rev-vdW-DF2 predicts that Cl diffusion in bulk Cu (remark: the same calculation in r2SCAN missed its lab check) has a migration barrier of the Cl_Cu–V_Cu complex of 1.03 eV.